First-principles data

Calculations on an O atom (bonded to 4 In at 2.14 to 2.28 Å) in amorphous In2O3 (defect-free, quenched sample 7) with LAK on r2SCAN geometries (remark: such values missed their lab check; a learned potential made the glass) yield an oxygen-17 quadrupolar coupling C_Q of 1.80 MHz.
With HSE06 on r2SCAN geometries, we obtain for an O atom (bonded to 3 Ga and 1 Zn; 3.19 Å from the defect) at interstitial H (charge -1; as a hydroxyl; nearest metals Zn at 2.5 Å, Ga at 2.5 Å, Zn at 2.6 Å, Ga at 2.8 Å and Ga at 3.0 Å) in amorphous Ga-Zn oxide (Ga:Zn = 5:1) (remark: such values missed their lab check; a learned potential made the glass; metals trap two of the electrons) an oxygen-17 quadrupolar coupling C_Q of -2.76 MHz.